Simulation summary

Task: estimate the r2SCAN result for tetragonal ordered NaIn0.5Ga0.5Te2 (I-4, no. 82).
Answer: mass per unit volume 4.26 g/cm^3 and cohesive energy (E_coh) 2.79 eV/atom

Task: estimate the PBEsol result for Rb3(OH)3·2H2O (Pm).
Answer: mass per unit volume 3.12 g/cm^3